Computed values

crystal  system  method  remark  result
amorphous In-Ga-Zn-O (In:Ga:Zn = 3:2:1)  O atom (neighbours Ga at 1.85 Å (which has 4 O), Ga at 1.97 Å (5 O), In at 2.25 Å (6 O), In at 2.63 Å (6 O)), non-defective cell, melt-quench realization 3, spectrum broadened by 1 eV, photon energies calibrated using the experimental ZnO peak  r2SCAN with half a core hole  such values missed their lab check; a learned potential made the glass  leading-edge position of the O K-edge XAS at σ_abs = 0.25 Mb 532.34 eV; absorption-weighted mean photon energy ⟨E⟩ at the O K edge from 528 to 548 eV 538.64 eV; X-ray absorption peak energy Ep (O K edge, 1st of 2 peaks) 534.5 eV; energy of the 2nd of 2 peaks in the O K-edge XANES 539.1 eV
amorphous InGaZnO4 (cooled at 270 K/ps)  O atom (neighbours Ga at 1.80 Å (which has 4 O), Ga at 1.94 Å (4 O), In at 2.11 Å (5 O)), defect-free, quenched sample 6, rearranged to a lower form, 1 eV broadening, energy scale calibrated to ZnO's measured peak  LAK with a full core hole on r2SCAN geometries  such values missed their lab check; a learned potential made the glass  leading-edge position of the O K-edge XAS at σ_abs = 0.25 Mb 532.24 eV; absorption-weighted mean photon energy ⟨E⟩ at the O K edge from 528 to 548 eV 538.74 eV; X-ray absorption peak energy Ep (O K edge, 1st of 3 peaks) 535.1 eV; energy of the 2nd of 3 peaks in the O K-edge XANES 539.3 eV; O K-edge absorption peak energy (3rd of 3 peaks) 544.8 eV
amorphous In-Ga-Zn oxide (In:Ga:Zn = 10:1:1)  O atom (neighbours In at 2.05 Å (which has 5 O), In at 2.07 Å (6 O), In at 2.12 Å (5 O)), defect-free, quenched sample 5, 1 eV broadening, energy scale calibrated to ZnO's measured peak  LAK with a full core hole on r2SCAN geometries  such values missed their lab check; a learned potential made the glass  leading-edge position of the O K-edge XAS at σ_abs = 0.25 Mb 531.66 eV; absorption-weighted mean photon energy ⟨E⟩ at the O K edge from 528 to 548 eV 538.25 eV; X-ray absorption peak energy Ep (O K edge, 1st of 2 peaks) 533.5 eV; energy of the 2nd of 2 peaks in the O K-edge XANES 540.0 eV
indium gallium oxide (amorphous, 1 In per 1 Ga)  O atom (neighbours Ga at 1.85 Å (which has 4 O), Ga at 1.88 Å (4 O), Ga at 1.95 Å (4 O)), non-defective cell, melt-quench realization 7, spectrum broadened by 1 eV, photon energies calibrated using the experimental ZnO peak  r2SCAN with a full core hole  such values missed their lab check; a learned potential made the glass  leading-edge position of the O K-edge XAS at σ_abs = 0.25 Mb 533.07 eV; absorption-weighted mean photon energy ⟨E⟩ at the O K edge from 528 to 548 eV 538.58 eV; X-ray absorption peak energy Ep (O K edge, 1st of 3 peaks) 534.7 eV; energy of the 2nd of 3 peaks in the O K-edge XANES 538.5 eV; O K-edge absorption peak energy (3rd of 3 peaks) 545.3 eV
amorphous In-Ga-Zn-O (In:Ga:Zn = 2:3:1)  O atom (neighbours Ga at 1.84 Å (which has 4 O), Ga at 1.91 Å (5 O), In at 2.22 Å (5 O); 2.49 Å from the defect) at an O vacancy (charge 0; the missing O was bonded to 1 In and 2 Ga; nearest metals Ga at 1.5 Å, In at 1.9 Å, Ga at 2.4 Å, Ga at 3.3 Å and Ga at 3.7 Å), broadening width 1 eV, energies corrected to reproduce the experimental peak in ZnO  r2SCAN with half a core hole  such values missed their lab check; a learned potential made the glass  leading-edge position of the O K-edge XAS at σ_abs = 0.25 Mb 532.05 eV; absorption-weighted mean photon energy ⟨E⟩ at the O K edge from 528 to 548 eV 538.79 eV; X-ray absorption peak energy Ep (O K edge, 1st of 2 peaks) 534.3 eV; energy of the 2nd of 2 peaks in the O K-edge XANES 539.1 eV
indium gallium oxide (amorphous, 2 In per 1 Ga)  O atom (neighbours Ga at 1.80 Å (which has 4 O), Ga at 1.82 Å (4 O), In at 2.20 Å (6 O); 2.54 Å from the defect) at an O vacancy (charge +2; the missing O was bonded to 1 In and 2 Ga; nearest metals Ga at 2.6 Å, In at 2.7 Å, In at 2.9 Å, Ga at 2.9 Å and Ga at 3.5 Å), broadening width 1 eV, energies corrected to reproduce the experimental peak in ZnO  LAK with a full core hole on r2SCAN geometries  such values missed their lab check; a learned potential made the glass; includes a lasting rearrangement of the glass  leading-edge position of the O K-edge XAS at σ_abs = 0.25 Mb 532.26 eV; absorption-weighted mean photon energy ⟨E⟩ at the O K edge from 528 to 548 eV 538.75 eV; X-ray absorption peak energy Ep (O K edge, 1st of 4 peaks) 535.1 eV; energy of the 2nd of 4 peaks in the O K-edge XANES 537.3 eV; O K-edge absorption peak energy (3rd of 4 peaks) 539.1 eV; oxygen K-edge absorption peak energy (4th of 4 peaks) 543.0 eV
amorphous Ga-Zn oxide (Ga:Zn = 1:1)  O atom (neighbours Ga at 1.78 Å (which has 4 O), Ga at 1.78 Å (4 O)), defect-free, quenched sample 1, 1 eV broadening, energy scale calibrated to ZnO's measured peak  r2SCAN with half a core hole  such values missed their lab check; a learned potential made the glass  leading-edge position of the O K-edge XAS at σ_abs = 0.25 Mb 531.89 eV; absorption-weighted mean photon energy ⟨E⟩ at the O K edge from 528 to 548 eV 538.69 eV; X-ray absorption peak energy Ep (O K edge, 1st of 2 peaks) 534.6 eV; energy of the 2nd of 2 peaks in the O K-edge XANES 536.5 eV
amorphous In-Ga-Zn-O (In:Ga:Zn = 2:1:1)  O atom (neighbours Ga at 1.86 Å (which has 4 O), Ga at 1.98 Å (5 O), In at 2.19 Å (6 O)), non-defective cell, melt-quench realization 6, spectrum broadened by 1 eV, photon energies calibrated using the experimental ZnO peak  r2SCAN with a full core hole  such values missed their lab check; a learned potential made the glass  leading-edge position of the O K-edge XAS at σ_abs = 0.25 Mb 532.25 eV; absorption-weighted mean photon energy ⟨E⟩ at the O K edge from 528 to 548 eV 538.51 eV; X-ray absorption peak energy Ep (O K edge, 1st of 3 peaks) 533.8 eV; energy of the 2nd of 3 peaks in the O K-edge XANES 539.9 eV; O K-edge absorption peak energy (3rd of 3 peaks) 546.6 eV
amorphous In-Ga-Zn-O (In:Ga:Zn = 4:1:1)  O atom (neighbours Ga at 1.82 Å (which has 4 O), In at 2.10 Å (4 O), In at 2.14 Å (5 O); 2.39 Å from the defect) at an O vacancy (charge 0; the missing O was bonded to 2 In and 1 Ga; nearest metals Ga at 1.6 Å, In at 1.8 Å, In at 2.5 Å, In at 3.3 Å and In at 3.5 Å), broadening width 1 eV, energies corrected to reproduce the experimental peak in ZnO  r2SCAN with half a core hole  such values missed their lab check; a learned potential made the glass  leading-edge position of the O K-edge XAS at σ_abs = 0.25 Mb 531.54 eV; absorption-weighted mean photon energy ⟨E⟩ at the O K edge from 528 to 548 eV 538.63 eV; X-ray absorption peak energy Ep (O K edge, 1st of 2 peaks) 534.5 eV; energy of the 2nd of 2 peaks in the O K-edge XANES 545.4 eV
gallium zinc oxide (amorphous, 2 Ga per 1 Zn)  O atom (neighbours Ga at 1.83 Å (which has 4 O), Ga at 1.84 Å (5 O), Zn at 2.02 Å (4 O)), non-defective cell, melt-quench realization 4, spectrum broadened by 1 eV, photon energies calibrated using the experimental ZnO peak  r2SCAN with a full core hole  such values missed their lab check; a learned potential made the glass  leading-edge position of the O K-edge XAS at σ_abs = 0.25 Mb 532.83 eV; absorption-weighted mean photon energy ⟨E⟩ at the O K edge from 528 to 548 eV 538.53 eV; X-ray absorption peak energy Ep (O K edge, 1st of 2 peaks) 535.0 eV; energy of the 2nd of 2 peaks in the O K-edge XANES 536.9 eV
amorphous In-Ga-Zn oxide (In:Ga:Zn = 1:3:2)  O atom (neighbours Ga at 1.80 Å (which has 4 O), Zn at 1.87 Å (4 O), Zn at 1.99 Å (3 O)), defect-free, quenched sample 8, 1 eV broadening, energy scale calibrated to ZnO's measured peak  r2SCAN with a full core hole  such values missed their lab check; a learned potential made the glass  leading-edge position of the O K-edge XAS at σ_abs = 0.25 Mb 532.35 eV; absorption-weighted mean photon energy ⟨E⟩ at the O K edge from 528 to 548 eV 538.72 eV; X-ray absorption peak energy Ep (O K edge, 1st of 3 peaks) 534.2 eV; energy of the 2nd of 3 peaks in the O K-edge XANES 537.2 eV; O K-edge absorption peak energy (3rd of 3 peaks) 544.9 eV
amorphous In-Ga-Zn-O (In:Ga:Zn = 1:3:6)  O atom (neighbours Zn at 1.87 Å (which has 4 O), Zn at 1.91 Å (4 O), Zn at 1.92 Å (4 O)), non-defective cell, melt-quench realization 7, spectrum broadened by 1 eV, photon energies calibrated using the experimental ZnO peak  r2SCAN with half a core hole  such values missed their lab check; a learned potential made the glass  leading-edge position of the O K-edge XAS at σ_abs = 0.25 Mb 531.36 eV; absorption-weighted mean photon energy ⟨E⟩ at the O K edge from 528 to 548 eV 538.83 eV; X-ray absorption peak energy Ep (O K edge, 1st of 3 peaks) 533.3 eV; energy of the 2nd of 3 peaks in the O K-edge XANES 537.8 eV; O K-edge absorption peak energy (3rd of 3 peaks) 545.3 eV
indium zinc oxide (amorphous, 5 In per 1 Zn)  O atom (neighbours In at 2.08 Å (which has 6 O), In at 2.09 Å (5 O), Zn at 2.15 Å (5 O), Zn at 2.36 Å (5 O)), non-defective cell, melt-quench realization 3, spectrum broadened by 1 eV, photon energies calibrated using the experimental ZnO peak  r2SCAN with half a core hole  such values missed their lab check; a learned potential made the glass  leading-edge position of the O K-edge XAS at σ_abs = 0.25 Mb 531.13 eV; absorption-weighted mean photon energy ⟨E⟩ at the O K edge from 528 to 548 eV 538.33 eV; X-ray absorption peak energy Ep (O K edge, 1st of 2 peaks) 536.7 eV; energy of the 2nd of 2 peaks in the O K-edge XANES 545.7 eV
indium gallium oxide (amorphous, 1 In per 2 Ga)  O atom (neighbours Ga at 1.84 Å (which has 4 O), Ga at 2.17 Å (5 O), In at 2.19 Å (7 O), In at 2.34 Å (5 O)), defect-free quenched model 4 in its rearranged, lower-energy state, convolved with a 1 eV broadening function, energy axis calibrated on the observed ZnO peak  r2SCAN with a full core hole  such values missed their lab check; a learned potential made the glass  leading-edge position of the O K-edge XAS at σ_abs = 0.25 Mb 532.22 eV; absorption-weighted mean photon energy ⟨E⟩ at the O K edge from 528 to 548 eV 538.41 eV; X-ray absorption peak energy Ep (O K edge, 1st of 2 peaks) 534.0 eV; energy of the 2nd of 2 peaks in the O K-edge XANES 538.2 eV
gallium zinc oxide (amorphous, 1 Ga per 5 Zn)  O atom (of a hydroxyl; neighbours Zn at 1.95 Å (which has 4 O), Zn at 2.00 Å (4 O); H at 0.983 Å; 0.98 Å from the defect) at interstitial H (charge +1; as a hydroxyl; nearest metals Zn at 2.4 Å, Zn at 2.6 Å, Zn at 3.1 Å, Ga at 3.1 Å and Zn at 3.1 Å), broadening width 1 eV, energies corrected to reproduce the experimental peak in ZnO  LAK with a full core hole on r2SCAN geometries  such values missed their lab check; a learned potential made the glass  leading-edge position of the O K-edge XAS at σ_abs = 0.25 Mb 533.27 eV; absorption-weighted mean photon energy ⟨E⟩ at the O K edge from 528 to 548 eV 539.21 eV; X-ray absorption peak energy Ep (O K edge, 1st of 2 peaks) 535.6 eV; energy of the 2nd of 2 peaks in the O K-edge XANES 538.3 eV